Simulation summary

According to scalar-relativistic PBE0, a pair of neutral Y atoms in vacuum (lowest state found, E(AB) − E(A) − E(B)) (remark: not checked against measurements) has an interaction energy ΔE$_{int}$ at 0.7 Å of 755.3 eV, an interaction energy ΔE$_{int}$ at 0.8 Å of 479.1 eV, an interaction energy ΔE$_{int}$ at 0.9 Å of 311.3 eV, an interaction energy ΔE$_{int}$ at 1 Å of 204.3 eV, an interaction energy ΔE$_{int}$ at 1.1 Å of 135.9 eV and an interaction energy ΔE$_{int}$ at 1.2 Å of 90.31 eV.
At the DFT-PBEsol level, Sc$_3$NiC$_4$ (space group Immm, #71) (structure optimized with r2SCAN, axes chosen so that c > b > a) shows a ballistic-limit conductance per cross-sectional area, current crossing the (111) plane of 0.360 ×10¹⁵ S/m².
According to r²SCAN+rVV10, a free-standing (001) film of 2 cation layers cut from monoclinic (P21/c) ZrO2 (with 2 × (O replaced by 2 F) on each face per 27 Å² cell) (remark: the same calculation in HSE06 missed its lab check; the k-mesh can miss a band edge) has a bulk-referenced ionization potential (average of the two surfaces) of 9.71 eV.
According to rev-vdW-DF2, the reaction Rh(EtCp)(cod)* → Rh(EtCp)* + cod* on Rh(111) (cod: 1,5-cyclooctadiene) (remark: DFT didn't follow the whole path) has a breaking Rh-C bond distance at the TS of 2.18 angstrom, a TS imaginary mode frequency with a frozen slab (absolute value) of 183 cm-1, a net Bader charge of the adsorbate at the transition state of 0.29 e and a ΔZPE‡ (forward) of -0.14 eV.
According to harmonic transition-state theory on optB88-vdW//rev-vdW-DF2, the loss of one Cl ligand (Al(Me-amd)Cl$_2$* → Al(Me-amd)Cl* + Cl*) on the Al/Ni-terminated NiAl(110) slab (Me-amd: N,N'-dimethylacetamidinate) (remark: the same calculation in rev-vdW-DF2 missed its lab check on barriers; the saddle has no imaginary mode on a rigid slab; close to its periodic image, so may depend on the cell's size; DFT didn't follow the whole path) has a log10 of the forward rate constant in s⁻¹ at 200 °C of 10.3, a log10 of the forward rate constant in s⁻¹ at 300 °C of 11.0, a log10 of the forward rate constant in s⁻¹ at 400 °C of 11.5, a log10 k$_b$ (s⁻¹ per site, unit coverages) at 300 °C of 13.1 and a log10 of the fraction of gas-phase collisions with the surface that lead to reaction at 300 °C of 0.0.
At the r²SCAN+rVV10 level, Be and Zr co-doped wurtzite AlN (16.7% and 16.7% of cation sites, respectively) (cell and ions relaxed to zero stress, single Al$_{32}$Be$_8$Zr$_8$N$_{48}$ SQS cell) shows an effective number of nearest neighbors of N of 3.8 and an average bond length of N of 1.903 angstrom.
At the DFT-r2SCAN level, a perfect crystal of C11b WSi2 (pulled normal to (101) at 0 K with the lateral lattice held and no shear, in its smallest cell, which allows no slip) (remark: not checked against measurements) shows an ideal tensile strength (maximum normal stress) of 45.6 GPa.
According to transition-state theory on ωB97M-V//r²SCAN+rVV10, the reaction O-H* + MoF6 → O-MoF5* + HF (first ligand exchange) on monoclinic HfO$_2$($\bar{1}$11) ALD starting surface with 2.3 terminal hydroxyls and 2.3 bridging hydroxyls (OH) per nm² (A = 1.31 nm² per surface cell) (remark: r2SCAN+rVV10 missed its lab check on barriers; other bonds change too) has a log10 of the rate constant in s⁻¹ from the adsorbed state at 100 °C of 1.8, a log10 of the rate constant in s⁻¹ from the adsorbed state at 200 °C of 4.3, a log10 of the rate constant in s⁻¹ from the adsorbed state at 300 °C of 5.9 and a log10 of the rate constant in s⁻¹ from the adsorbed state at 400 °C of 7.0.
According to DFT-HSE06, a-InGaZnO (In:Ga:Zn = 4:2:3) with one O atom replaced by F (O site, d(In–O) = 2.07, 2.10, 2.17 Å in the defect-free cell, E$_F$ = E$_{CBM}$, chemical potentials from ½F$_2$ and ½O$_2$) (remark: a learned potential made the glass; not checked against measurements; one site in one model) has a formation energy at charge +1 of -1.45 eV.
According to DFT-r2SCAN, an O atom (bonded to 2 In, 1 Ga and 1 Zn; 3.35 Å from the defect) at interstitial H (charge +1; as a hydroxyl; nearest metals Ga at 2.3 Å, Ga at 2.4 Å, In at 2.6 Å, Ga at 3.0 Å and Ga at 3.0 Å) in amorphous InGaZnO4 (cooled at 3 K/ps) (remark: such values missed their lab check; a learned potential made the glass) has a NQCC C_Q for ¹⁷O of 2.15 MHz and a quadrupolar asymmetry parameter η$_Q$ of 0.27.
According to transition-state theory with Eckart tunneling on ωB97M-V//ωB97X-D3(BJ), the gas-phase abstraction Co(tmeda)Cl2 + SiH3 → Co(tmeda)Cl + SiH3Cl (tmeda: tetramethylethylenediamine) (remark: not checked against measurements; in ωB97M-V at 300 °C it's limited by collisions, so only an upper bound; overstated, as the saddle lies below the reactants) has a log10 of the high-pressure-limit rate constant (cm³ molecule⁻¹ s⁻¹) at 100 °C of -9.4, a log10 of the high-pressure-limit rate constant (cm³ molecule⁻¹ s⁻¹) at 200 °C of -9.3, a log10 of the high-pressure-limit rate constant (cm³ molecule⁻¹ s⁻¹) at 300 °C of -9.4 and a log10 of the high-pressure-limit rate constant (cm³ molecule⁻¹ s⁻¹) at 400 °C of -9.9.
At the r²SCAN+rVV10 level, a surface Al atom (bonded to 3 O, and to O of the adsorbate; 0.3 Å above the adsorbate-free surface's top heavy atom; one of 3 alike) beside intact adsorbed Ti(OiPr)4 on bare α-Al2O3(0001) (coverage 0.73 per nm²) shows a smallest bond length d(Al–O) of 1.71 angstrom, a maximum bond distance r$_{max}$(Al–O) of 1.78 angstrom and an Al–O bond length to the adsorbate of 1.81 angstrom.
According to DFT-HSE06, Ge incorporated on the As sublattice in cubic aluminum arsenide (remark: not checked against measurements) has a lower end of the stable charge-state range of -1 e.
At the DFT-r2SCAN level, a-In-Ga-O (In:Ga = 1:2) containing an H_i defect (Ga–H–In bridge in charge state -1, Ga–H 1.81 Å, H–In 1.87 Å, min. H···O separation 2.43 Å) (remark: a learned potential made the glass; this method's wavenumbers just missed their lab check) shows a harmonic ν$_{max}$ of H of 1585 cm-1 and a net Bader charge of H of -0.48 e.
At the r²SCAN+rVV10 level, zinc blende GaN with compensating vacancies on 2.08% of the cation sites and compensating vacancies on 2.08% of the N sites (stress-free, Ga47N47 cell) (remark: not checked against measurements; a structure wasn't relaxed in its final electronic state; sensitive to the k-mesh or electronic state) shows a total energy relative to the wurtzite structure of 14.1 meV per formula unit.
At the r²SCAN on r²SCAN+rVV10 geometries level, a C atom (in C2H5Zn; bonded to 3 H and C) of the adsorbed product of the step O-H* + ZnEt2 → O-ZnEt* + C2H6 on hydroxylated wurtzite ZnO(0001), with 5.6 bridging OH per nm² (coverage 0.92 per nm²) (remark: the slab has an unscreened polarization field; the product may have lower forms) shows a ground-state Bader charge of C of 0.05 e, a QTAIM charge of C in the presence of the core hole, including the hole's charge of -1.06 e and a change in adsorbate Bader electron population from the ground state to the core-hole state (overestimates electron transfer) of 0.15.
At the ωB97X-D3(BJ) level, gaseous HfCp2(OH) (name: bis(cyclopentadienyl)(hydroxo)hafnium) shows a highest Hirshfeld spin population on one cyclopentadienyl ligand of 0.13 and an OH ligand Hirshfeld spin population of 0.01.
According to B2GP-PLYP-D3(BJ)//ωB97X-D3(BJ), the gas-phase dissociative electron attachment e⁻ + ZrCpMe3 → ZrMe3 + Cp⁻ (remark: not checked against measurements) has a thermodynamic threshold energy at 0 K of 2.81 eV.
At the r²SCAN+rVV10 level, HfCl4 adsorbed on a full inhibitor layer of aniline (bound by aniline → C6H6N* + ½ H2; 1.9 per nm²) on bare Ru(0001) slab (A = 1.57 nm² per cell) (remark: not checked against measurements) shows an adsorption energy of the intact molecule, negative when bound of -3.33 eV.
According to ωB97X-D3(BJ), gaseous Ru(chd)(CO)⁺ (doublet, cation of: carbonyl(1,3-cyclohexadiene)ruthenium) has a zero-point energy correction of 3.664 eV.
According to harmonic transition-state theory on r²SCAN+rVV10//rev-vdW-DF2, the reaction MoOCl3* + Si(CH3)3* → MoOCl2* + SiCl(CH3)3* on Mo(110) (remark: the same calculation in rev-vdW-DF2 missed its lab check on barriers; only an estimate, as no saddle converged) has a log10 of the forward rate constant in s⁻¹ at 200 °C, per site at unit coverages of -8.8, a log10 of the forward rate constant in s⁻¹ at 300 °C, per site at unit coverages of -5.1, a log10 of the forward rate constant in s⁻¹ at 400 °C, per site at unit coverages of -2.5 and a log10 k$_b$ (s⁻¹ per site, unit coverages) at 300 °C of 6.8.
According to PBEsol ΔSCF on r²SCAN+rVV10 geometries, a C atom (in C4H10Al; bonded to 2 H, C and Al; one of 2 alike) of reacted AlEt3 (split into C4H10Al (on Ge) and C2H5 (on Si)) on clean Si$_{0.5}$Ge$_{0.5}$(100)-p(2×2) with buckled dimers (surface coverage 0.82 nm⁻²) (remark: not checked against measurements; one random arrangement of the alloy; other products may be lower) has a C 1s core-level shift vs. C bonded to 2 H, C and Al in gas-phase Al(C2H5)3 of -0.92 eV.
At the rev-vdW-DF2 level, SiH3I adsorbed on Ni/Si-terminated NiSi(111) (remark: this method missed its lab check) shows a surface binding energy of the adsorbate, E$_b$ (negative if bound) of -0.54 eV and an E$_f$ [SiH$_4$(g)/HI(g)/H$_2$(g) reference] of -1.19 eV.
According to harmonic transition-state theory on optB88-vdW//rev-vdW-DF2, SiH$_3$I* → SiH$_2$I* + H* on the Si-terminated NiSi$_2$(111) surface (remark: the same calculation in rev-vdW-DF2 missed its lab check on barriers) has a log10 of the forward rate constant in s⁻¹ at 200 °C of 7.3, a log10 of the forward rate constant in s⁻¹ at 300 °C of 8.2, a log10 of the forward rate constant in s⁻¹ at 400 °C of 8.7, a log10 k$_b$ (s⁻¹ per site, unit coverages) at 300 °C of 1.8 and a log10 of the fraction of gas-phase collisions with the surface that lead to reaction at 300 °C of -3.7.